First-principles data

r²SCAN+rVV10 shifted to the HSE06 gap predicts that triclinic GaBrF in #2 has a n (λ = 589 nm, E at 27° to a) of 1.77, a refractive index n for 589 nm light polarised at 48° to the c axis of 1.98 and an index of refraction at 17° to the b-axis for a wavelength of 589 nm of 2.20.
r²SCAN shifted to the HSE06 gap gives Ag3AsSe3 in C2/c a refractive index approximately perpendicular to (001) at a wavelength of 589 nm of 3.18, a n (λ = 589 nm, E at 6° to a) of 3.61 and a refractive index at 589 nm for light polarized along b of 3.81.
r²SCAN+rVV10 shifted to the HSE06 gap predicts that C2HAgN4O2 in P21/c has a n (λ = 589 nm, E at 14° to a) of 1.74, a refractive index n for 589 nm light polarised at 15° to the c axis of 2.20 and a refractive index at 589 nm for light polarized along b of 2.23.
r²SCAN+rVV10 shifted to the HSE06 gap predicts that orthorhombic K2CaCdP2 in #72 has a n (E ∥ a, λ = 589 nm) of 2.98, a refractive index at 589 nm for light polarized along b of 2.83 and an index of refraction for c-polarized light (589 nm) of 3.18.
r²SCAN+rVV10 shifted to the HSE06 gap gives BaCu2ZrSe4 in I222 a n (E ∥ a, λ = 589 nm) of 2.96, a refractive index at 589 nm for light polarized along b of 3.09 and an index of refraction for c-polarized light (589 nm) of 3.22.
r²SCAN+U shifted to the HSE06 gap gives Pb2NiNpO8 in Cmmm a n (E ∥ a, λ = 589 nm) of 2.37, a refractive index at 589 nm for light polarized along b of 2.29 and an index of refraction for c-polarized light (589 nm) of 2.52.
r²SCAN shifted to the HSE06 gap gives orthorhombic Mg3Ta2O8 in #64 a n (E ∥ a, λ = 589 nm) of 1.90, a refractive index at 589 nm for light polarized along b of 1.87 and an index of refraction for c-polarized light (589 nm) of 1.89.
r²SCAN+rVV10 shifted to the HSE06 gap predicts that Rb3CeHo3Se8 in R-3m has an ordinary-ray index of refraction at a wavelength of 589 nm of 2.64 and an index of refraction for c-polarized light (589 nm) of 2.26.
r²SCAN+rVV10 shifted to the HSE06 gap gives Cs2SnBr5Cl in I4mm an ordinary-ray index of refraction at a wavelength of 589 nm of 1.94 and an index of refraction for c-polarized light (589 nm) of 1.91.
r²SCAN+U shifted to the HSE06 gap predicts that monoclinic Na4CrV3O8 in #12 has a refractive index n for 589 nm light polarised at 43° to the c axis of 1.86, a n (λ = 589 nm, E at 10° to a) of 2.03 and a refractive index at 589 nm for light polarized along b of 2.24.
r²SCAN shifted to the HSE06 gap gives tetragonal MgInRhO4 in #91 an ordinary-ray index of refraction at a wavelength of 589 nm of 2.12 and an index of refraction for c-polarized light (589 nm) of 2.14.
r²SCAN+rVV10 shifted to the HSE06 gap gives C15H6F4INO in P21 a n (λ = 589 nm, E at 13° to a) of 1.82, a refractive index at 589 nm for light polarized along b of 1.88 and a refractive index n for 589 nm light polarised at 13° to the c axis of 2.11.
r²SCAN+rVV10 shifted to the HSE06 gap gives orthorhombic Hf2Sb2S7 in #44 a n (E ∥ a, λ = 589 nm) of 3.15, a refractive index at 589 nm for light polarized along b of 3.90 and an index of refraction for c-polarized light (589 nm) of 2.90.
r²SCAN+rVV10 shifted to the HSE06 gap gives monoclinic Mg3Ga2Cl8 in #12 a refractive index at 589 nm for light polarized along b of 1.84, an index of refraction for c-polarized light (589 nm) of 1.84 and a n(589 nm) for E ⊥ bc of 1.87.
r²SCAN+rVV10 shifted to the HSE06 gap predicts that orthorhombic CICl2F3 in #64 has a n (E ∥ a, λ = 589 nm) of 1.59, a refractive index at 589 nm for light polarized along b of 2.39 and an index of refraction for c-polarized light (589 nm) of 1.91.
r²SCAN+rVV10 shifted to the HSE06 gap gives orthorhombic RbAs in #19 a n (E ∥ a, λ = 589 nm) of 2.73, a refractive index at 589 nm for light polarized along b of 2.98 and an index of refraction for c-polarized light (589 nm) of 2.85.